ZrPt$_2$In (space group P4/mmm, tetragonal) | hybrid DFT (HSE06) | average DOS within approximately ±0.4 eV of the Fermi level: 0.518 states/eV per atom
Au$_4$Ga$_3$Pb$_3$ (space group P3m1, trigonal) | hybrid DFT (HSE06) | V/N: 23 A^3/atom
AuAgPd$_2$In$_2$ (space group P3m1, trigonal) | hybrid DFT (HSE06) | theoretical energy band gap: 0.0 eV
TaPd$_2$Cu (space group P4/mmm, tetragonal), lattice fixed to that of TaAu$_2$Cu | LAK | average DOS within approximately ±0.2 eV of the Fermi level: 0.570 states/eV per atom | mean Fermi velocity ⟨v$_F$⟩: 4.609 10⁵ m/s
WSSe (space group P-6m2, hexagonal), P-6m2 ordered phase, 7% dissimilar pairs | LDA (VWN) (remark: doubtful: it includes the strain energy of another functional's geometry) | configurational energy (P3m1 ordering taken as zero): 0.889 meV/atom
PdPtGe (space group P6$_3$mc, hexagonal), +1.2% isotropic strain within the (0001) plane | MACE-MPA-0 (machine-learned potential) | strain energy per atom: 2.466 meV/atom | avg. in-plane stress (+ = tension): 2.035 GPa
PtMnO$_2$ (space group R-3m, rhombohedral) | SevenNet-0 (machine-learned potential) | V/N: 12 A^3/atom
ordered ZnS$_{0.5}$Se$_{0.25}$Te$_{0.25}$ (space group Ama2, orthorhombic) | DFT (PBEsol) (remark: doubtful: it relaxed to a cell whose proportions differ from the given one's by over 8%) | V/N: 22 A^3/atom
CuCoCl3Br (space group P1) | DFT (PBEsol) | average DOS within approximately ±0.4 eV of the Fermi level: 0.679 states/eV per atom | largest local magnetic moment (spin contribution): 2.465 μB
TeAsCl (space group P3m1) | r²SCAN+D3(BJ) | formation energy per atom: -0.4 eV/atom
CuAu-type copper indium sulfide, +1.6% isotropic strain within the (001) plane | PBE0 | onset energy of strong light absorption (abs. coeff. 10/μm): 2.442 eV | spectral reflectance at 589 nm: 22.43 % | n(589 nm): 2.746 | extinction coefficient κ (λ = 589 nm): 0.355 | n(193 nm): 2.405 | extinction coefficient κ (λ = 193 nm): 1.525 [experimental value: unstrained CuInS2 (chalcopyrite, I-42d): refractive index 2.6]
CaB2Te4 (space group I4/m) | hybrid DFT (HSE06) | formation energy per atom: -0.2 eV/atom
MnGe$_3$S$_2$Te$_2$ (space group R-3m, rhombohedral) | MACE-MPA-0 (machine-learned potential) | elastic stiffness c44: 32.16 GPa | polycrystalline Poisson's ratio ν (Hill average): 0.323 | longitudinal sound velocity v$_l$ (polycrystalline): 4.038 km s⁻¹ | S-wave velocity of the polycrystalline material: 2.063 km s⁻¹ | Θ$_D$ (elastic): 242.4 K
D019 Ti3Sn (space group P63/mmc), -0.75% uniaxial strain along [0001] | DFT (PBEsol) (remark: doubtful: the average over energy may be far from the value at the Fermi level itself, and can even change the other way) | average DOS within approximately ±0.2 eV of the Fermi level: 1.062 states/eV per atom
CaCdO$_2$ (space group P4/mmm, tetragonal) | vdW-DF2 | elastic stiffness c33: 184.7 GPa | elastic stiffness c44: 59.92 GPa | polycrystalline Poisson's ratio ν (Hill average): 0.267 | longitudinal sound velocity v$_l$ (polycrystalline): 5.919 km s⁻¹ | S-wave velocity of the polycrystalline material: 3.335 km s⁻¹ | Θ$_D$ (elastic): 452.4 K
SnTe3 (space group P4/nmm), started as P21/m | vdW-DF-cx | average DOS within approximately ±0.2 eV of the Fermi level: 0.472 states/eV per atom | energy per atom referenced to the P4/nmm structure: 0.00 meV/atom